First-principles data

We ran rev-vdW-DF2 on the band of the symmetric C-H stretch of CH2 bonded to C and S (one mode per cell) at the reacting site after the step EtSH → SEt* + H* (EtSH dissociates at a bond to H) on bare W(110) (1.1 nm² cell) (remark: not checked against measurements; the product may have lower forms) and found that its infrared intensity per cell for polarization perpendicular to the surface is 1.2 km/mol.
We ran r2SCAN on r2SCAN+rVV10 geometries on the reaction Si-H + HBr → Si-Br + H2 of one molecule with one Si-H bond in amorphous silicon nitride with excess silicon and 13 at.% incorporated H (SiN:H, simulated as Si52N56H16) (at one 1.48 Å bond picked as typical, with the attacked Si bonded to 1 H, 2 N and 1 Si, and the leaving H to 1 Si) (remark: barely checked against measurements; the glass is a bond-switching model; probably about 0.2 eV too low, to judge by coupled cluster on molecules; the highest of 3 saddles; a higher saddle may lie on the way) and found that its transition-state energy relative to the gas-phase molecule and pristine glass is 2.17 eV.
We ran rev-vdW-DF2 on RuSi(110) (CsCl prototype, Ru/Si termination) with H on one Si site 2.1 Å deep (H sits at the side of the vacancy, whose formation is included) and found that its vertical offset of H above the highest atoms of the clean substrate is -1.25 Å, its shift of H from its lattice site is 0.86 Å, its H–Ru nearest-neighbour distance is 1.76 Å, its Bader charge of the hydrogen atom is -0.09 e and its largest atomic displacement in the host lattice is 0.11 Å.
When the decomposition of *SiH3SiH2SiH2 to *SiH3SiH2 and *SiH2 over ScSi(010) terminated by both Sc and Si (lattice constants c < a < b) is calculated with rev-vdW-DF2 (remark: not checked against measurements; an adsorbate has partly split), the Δ_rE for separately adsorbed species is -0.42 eV.
We ran r2SCAN meta-GGA on WC (#187) (WC-type structure, under a constant hydrostatic pressure of 4 GPa, in shear on (0001) along [1-100], other stresses relaxed, stress and strain counted from the hydrostatic state) and found that its lowest Christoffel eigenvalue ρv² over all propagation directions at 14% shear strain is 69.7 GPa.
We ran r2SCAN meta-GGA on Mg on Si's site next to interstitial C in 4H-SiC (P63mc) (on the quasi-cubic site of Si, net spin 1 μB at charge -1 and 0 μB at charge -2) (remark: this method missed its lab check) and found that its ε(-2/-1) − E_v is 2.14 eV and its E_c − ε(-2/-1) is 0.47 eV.
When a Zn atom (bonded to 4 O; 3.32 Å from the defect) at interstitial H (charge -1; as H on metal; nearest metals Ga at 1.6 Å, Zn at 2.1 Å, Ga at 2.9 Å, Zn at 3.0 Å and Zn at 3.3 Å) in amorphous ternary oxide containing gallium and zinc in a mole ratio of 1 to 1 is calculated with HSE06 on r2SCAN geometries (remark: such values missed their lab check; a learned potential made the glass; usually not the lowest form at this charge), the C_Q(⁶⁷Zn) is 9.5 MHz.
We ran ωB97M-V/SMD//B3LYP-D4 with no outer waters on the aqueous half-reaction [VO3F]²⁻ + H2O + H⁺ + e⁻ ⇌ [VOF(OH)3]²⁻ (remark: this method missed its lab check; the method's mean absolute error on like measurements is 0.49 V) and found that its standard reduction potential vs. SHE is 0.52 V.
We ran B2GP-PLYP-D3(BJ)//ωB97X-D3(BJ) on the gas-phase dissociative ionization e⁻ + Nb(O)Et3 → NbEt3⁺ + O + 2 e⁻ (remark: not checked against measurements) and found that its thermodynamic threshold energy at 0 K is 13.47 eV.
We ran rev-vdW-DF2 on SiH3F* dissociation to SiH2F* + H* over Si-terminated HfSi(210) (lattice constants b < c < a) and found that its length of the breaking Si-H bond in the transition state is 1.97 Å, its ν‡ (magnitude of the imaginary frequency, fixed slab) is 544 1/cm, its q_Bader(ads) at the TS is -0.85 e and its E_ZPE(TS) − E_ZPE(IS) is -0.09 eV.
When an added oxygen atom in amorphous Cu50Ta50 (mean over cells, without zero-point energy) is calculated with r2SCAN meta-GGA (remark: not checked against measurements; for H in metallic glasses such barriers are mostly above the measured ones; a learned potential made the glass), the E_a per atom for permeation from triplet O2(g) is -2.27 eV.
When a surface Cu atom (bonded to 9 Cu, and to N of the adsorbate; 0.1 Å above the adsorbate-free surface's top heavy atom; one of 2 alike) beside the adsorbed product of the step NH3 → NH2* + H* (NH3 dissociates at a bond to H) on adsorbate-free Cu(111) (coverage 1.14 per nm²) is calculated with r2SCAN ΔSCF on r2SCAN+rVV10 geometries (remark: the product may have lower forms), the binding energy of the Cu 2p3/2 photoemission line (zero at the Fermi level, calibrated using one measured line) is 932.48 eV, the E_B(Cu 2p3/2) − E_B(substrate Cu 2p3/2) is -0.32 eV, the Cu 2p3/2 CLS in the initial-state approximation, relative to the substrate peak is -0.14 eV and the final-state (screening) contribution to the Cu 2p3/2 binding energy shift from the substrate line is -0.18 eV.
We ran r2SCAN+rVV10 on the reaction ZrCl4 → ZrCl3* + Cl* (dissociative adsorption) on bare β-Si3N4(0001) (1.50 nm² cell) and found that its vibrational zero-point contribution to the adsorption energy ΔE_ads in the pre-reaction complex is 0.08 eV.
We ran r2SCAN on HSE06 geometries on substitutional arsenic on the nitrogen site paired with substitutional scandium on the gallium site (As_N–Sc_Ga) in wurtzite GaN (#186) (charge +2, spin 1, about Cs symmetry, nucleus: Ga with 3 N at 1.89 to 1.91 Å and 1 As at 2.41 Å, 2.41 Å from the atom with the most spin, mean of 2 alike) (remark: the isotropic part lacks core polarization; in a test radical the isotropic part was over 25% off the all-electron value) and found that its ⁶⁹Ga isotropic hyperfine coupling is -67.3 MHz and its b(⁶⁹Ga) (axial hf term, A∥ = a + 2b) is 12.4 MHz.
When Co on Al's site in YAG (Y3Al5O12) (Ia-3d) (on the 16a site with 6 O neighbours at a mean 1.92 Å) is calculated with r2SCAN with HSE06 band edges (remark: a further charge may be stable; this method missed its lab check), the highest stable charge state is 1 e.
We ran r2SCAN+rVV10 on TaCl5 adsorbed on chlorinated monoclinic HfO2(-111), with 2.3 terminal Cl and 6.9 bridging Cl per nm² (coverage 0.76 per nm², intact) and found that its surface deformation energy is 0.08 eV, its adsorbate deformation energy is 0.32 eV, its interaction energy of the deformed adsorbate and surface is -1.08 eV, its nonlocal correlation contribution to the adsorption energy (dispersion) is -0.45 eV, its change in zero-point energy upon adsorption is 0.01 eV and its ω_max of the adsorbate (harmonic) is 412 1/cm.
We ran TASK on a normal Ge–Ge bond close to the interface between a nitrided GeO2 film and a (001)-oriented Ge substrate (1.1 Å into the Ge from interface 2) (remark: one site in one model; one charge is only metastable; its rebonding leaves an atom further out short of a bond; the same calculation in HSE06 missed its lab check) and found that its E_t − E_v (+2/+1), Ge is -0.14 eV and its E_t − E_v (+1/0), Ge is -1.75 eV.
When the reaction Ru(CO)5* → Ru(CO)4* + CO* on Ru(0001) precovered with 7.5 NH per nm² (1.59 nm² cell) is calculated with harmonic transition-state theory on optB88-vdW//rev-vdW-DF2 (remark: the same calculation in rev-vdW-DF2 missed its lab check on clean surfaces' barriers; a ligand is bound by another atom than usual; an adsorbed state may be short-lived; it may split as it lands; the layer has a lower arrangement that the search missed; may be too fast, as any rise to the separated fragments isn't counted), the log10 k_fwd (s⁻¹) at 200 °C is 12.4, the log10 k_fwd (s⁻¹) at 300 °C is 12.5 and the log10 k_fwd (s⁻¹) at 400 °C is 12.6.
We ran PBE0-D3(BJ)/SMD//B3LYP-D4 with no outer waters on the aqueous conversion of [Cd(C5H7O2)(OH)(H2O)2] (distorted trigonal bipyramidal, singlet, ligand bound by 2 carbonyl O) to [Cd(C5H7O2)(OH)] (trigonal planar, singlet, ligand bound by 2 carbonyl O) (balanced by liquid water; ligand, in any protonation state: acetylacetonate) (remark: not checked against measurements) and found that its standard Gibbs energy change at 25 °C is 7.9 kJ/mol.
When diffusion of the Sn_Ta-V_Ta complex in theta-TaN (#187) (path: the lowest for long-range travel) is calculated with DFT (PBEsol) (remark: a rival form or path lies close; not checked against measurements), the migration volume (positive if pressure raises the barrier) is 2.6 Å^3, the strain derivative of the migration barrier for biaxial strain in the (001) plane (tensile positive) is -133 meV/%, the minimum strain derivative of the migration barrier over orientations, uniaxial stress along [100] (tensile strain positive) is -119 meV/% and the largest (most positive) strain coefficient of the migration energy among orientations, under uniaxial tension along [100] is 73 meV/%.
When a Zn atom (bonded to 4 O at 1.98 to 2.05 Å) (the higher in coupling of 2 such) in amorphous ternary oxide containing indium and zinc in a mole ratio of 1 to 3 (defect-free, quenched sample 7) is calculated with r2SCAN meta-GGA (remark: such values missed their lab check; a learned potential made the glass), the C_Q(⁶⁷Zn) is 29.4 MHz and the asymmetry parameter η of the electric field gradient tensor is 0.21.
We ran r2SCAN+rVV10 on the reaction Li* + F* + DME(g) → Li vacancy + LiF(DME)(g) (DME = 1,2-dimethoxyethane) at a top Li atom (originally bonded to 5 F) on LiF(100) (1.18 nm² cell) (remark: not checked against measurements) and found that its ΔE_rxn per atom removed (overall reaction) is 2.93 eV.
When gaseous Al(SiMe3)Cl2 (name: dichloro(trimethylsilyl)aluminium) is calculated with G0W0@ωB97X-D3(BJ)//ωB97X-D3(BJ), the ionization energy of occupied level 1, counted from the highest, degenerate levels grouped is 9.7 eV.
When HfCp(NMe2)3 adsorbed on bare InP(110) (coverage 0.68 per nm², intact) is calculated with r2SCAN+rVV10, the shortest bond from adsorbate N to surface In is 2.30 Å, the largest Δr(Hf–N) upon adsorption is 0.182 Å, the largest Δr(Hf–C) upon adsorption is -0.057 Å and the largest Δr(C–N) upon adsorption is 0.030 Å.